We ran SevenNet-l3i5 (machine-learned potential) on a neutral missing O atom (site 2 of 4) in UPb2TeO8 (P2_1/c, #14) (24-atom supercell, elemental reference states) and found that its defect formation energy is 2.55 eV.

We ran PBEsol on a (110)-oriented surface of Heusler TiNi2Ga (8.2 Å thin film) and found that its surface formation energy is 1.95 J m⁻².

When a B-for-Ge substitution in SrCu2GeSe4 (Ama2, #40) (1 in every 4 substituted) is calculated with PET-OMat-S (machine-learned potential), the substitution energy E_sub is 0.81 eV.

When Hf substituting for Ta (site 2 of 2) in Ta3Mo8 (C2/m) (1 in 9) is calculated with HSE06, the near-Fermi-level density of states (DOS, window half-width ≈ 0.4 eV) is 0.396 states/eV per atom.

We ran LDA on a neutral missing O atom (next to 3 Pd) in a sheet of Pd2GeO6 (27 atoms per supercell) (remark: doubtful) and found that its E_vac − E_CBM is 7.09 eV.

When Fe2Al (P-3m1, #164) is calculated with HSE06, the near-Fermi-level density of states (DOS, window half-width ≈ 0.2 eV) is 0.221 states/eV per atom, the electron spin polarization in an energy window around E_F is 14.98 % and the maximum local spin moment is 2.764 μB.

When a (110)-oriented surface of V5W4Cr (P4/mmm, #123) (6.4 Å thin film) is calculated with PBEsol, the work function φ is 4.93 eV.

When Fe3Co2Pt3Ni4 (Pm) is calculated with PBEsol, the near-Fermi-level density of states (DOS, window half-width ≈ 0.4 eV) is 0.858 states/eV per atom, the electron spin polarization in an energy window around E_F is -43.94 % and the maximum local spin moment is 2.916 μB.

We ran r2SCAN on a (010)-oriented surface of Sr2GaSbP (P2_1/m, #11) (6.6 Å thin film) and found that its near-Fermi-level density of states (DOS, window half-width ≈ 0.2 eV) is 0.371 states/eV per atom.

We ran r2SCAN+rVV10 on an Al-for-Ga substitution in Hf4AuGaN2 (P-6m2, #187) (1 in every 4 substituted) and found that its substitution energy E_sub is 0.28 eV.

We ran SevenNet-0 (machine-learned potential) on neutral Ni on the Co site (next to 10 Co and 2 Ni) in Co8Ni (I4/mmm, #139) (supercell size: 27 atoms, chemical potential limit: Co-rich) and found that its defect formation energy is -0.01 eV.

We ran rMS-RPBEl on a Fe-for-Al substitution (next to 2 As and 2 P) in In6Al2P5As3 (P1, #1) (1 in every 4 substituted) (remark: doubtful: it includes the strain energy of another functional's geometry) and found that its substitution energy E_sub is 2.08 eV.